{"compound": "gas-phase reaction ZnH(OiPr) → Zn + iPrOH", "method": "CCSD(T)//PBE0-D3(BJ)", "remark": "not checked against measurements", "ΔH(298 K) of reaction [kJ mol⁻¹]": 39.7}
{"compound": "gas-phase reaction Al(CH3)2Cl → Al(CH3)2 + Cl", "method": "CCSD(T)//PBE0-D3(BJ)", "remark": "not checked against measurements", "enthalpy change for the reaction at 298 K [kJ mol⁻¹]": 509.1}
{"compound": "gas-phase oxidative addition Rh(acac) + N2H4 → Rh(acac)(NH2)2", "system": "acac: acetylacetonate", "method": "ωB97M-V//ωB97X-D3(BJ)", "remark": "this method missed its lab check on transition metals' reaction enthalpies; a ground state's spin is unsure", "molar reaction enthalpy ΔrH at T = 298 K [kJ mol⁻¹]": -234.4, "reaction free energy ΔG at 100 °C and 1 bar [kJ mol⁻¹]": -168.8, "reaction free energy ΔG at 200 °C and 1 bar [kJ mol⁻¹]": -151.6, "reaction free energy ΔG at 300 °C and 1 bar [kJ mol⁻¹]": -134.9, "reaction free energy ΔG at 400 °C and 1 bar [kJ mol⁻¹]": -118.6}
{"compound": "gas-phase reaction Pt(CH3)2(CO)2 → Pt(CH3)(CO)2 + CH3", "method": "CCSD(T)//PBE0-D3(BJ)", "remark": "not checked against measurements", "enthalpy change for the reaction at 298 K [kJ mol⁻¹]": 276.6}
{"compound": "gas-phase reaction Co(acac)(C2H4)2 + H2 → CoH(C2H4)2 + Hacac", "system": "acac: acetylacetonato", "method": "r²SCAN-D4//PBE0-D3(BJ)", "remark": "not checked against measurements; a ground state's spin is unsure", "ΔH(298 K) of reaction [kJ mol⁻¹]": 149.9}
{"compound": "gas-phase reaction MoCl4 + NH3 → MoCl3(NH2) + HCl", "method": "PBE0-D3(BJ)", "remark": "not checked against measurements", "ΔH(298 K) of reaction [kJ mol⁻¹]": 47.9, "ΔrS(298 K, 1 bar) [J/(mol K)]": 16}
{"compound": "gas-phase reaction SiBr4 + H2O → SiBr3(OH) + HBr", "method": "CCSD(T)//PBE0-D3(BJ)", "ΔH(298 K) of reaction [kJ mol⁻¹]": -23.9}
{"compound": "gas-phase reaction Li(NEtMe) → LiH + MeN=CHMe", "method": "ωB97M-V//PBE0-D3(BJ)", "remark": "not checked against measurements", "ΔH(298 K) of reaction [kJ mol⁻¹]": 128.6, "ΔG (298 K, 1 bar) [kJ mol⁻¹]": 88, "ΔG (500 K, 1 bar) [kJ mol⁻¹]": 59, "ΔG (700 K, 1 bar) [kJ mol⁻¹]": 30}
{"compound": "MoOF4 + SiF2 → MoO(SiF3)F3 (insertion, gas phase)", "method": "PBE0-D3(BJ)//ωB97X-D3(BJ)", "remark": "the same calculation in ωB97M-V missed its lab check on transition metals' reaction enthalpies", "molar reaction enthalpy ΔrH at T = 298 K [kJ mol⁻¹]": -180.7}
{"compound": "the gas-phase reaction Si(CH3)3(OCH3) + SiH(OSiH3)3 → SiH(CH3)3 + Si(OCH3)(OSiH3)3", "system": "second reactant: a molecular model of a hydride; surface modeled: silica", "method": "PW6B95-D3(BJ)//ωB97X-D3(BJ)", "remark": "not checked against measurements", "molar reaction enthalpy ΔrH at T = 298 K [kJ mol⁻¹]": -12.7}
{"compound": "gas-phase reaction Zr(N(CH3)2)4 → ZrH(N(CH3)2)3 + CH3NCH2", "method": "optB88-vdW//PBE0-D3(BJ)", "remark": "not checked against measurements", "enthalpy change for the reaction at 298 K [kJ mol⁻¹]": 182.8}
{"compound": "gas-phase reaction Y(OiPr)3 + H2O → Y(OH)(OiPr)2 + iPrOH", "method": "PBE0-D3(BJ)", "remark": "not checked against measurements", "ΔH(298 K) of reaction [kJ mol⁻¹]": 7.8, "ΔrS(298 K, 1 bar) [J/(mol K)]": 22}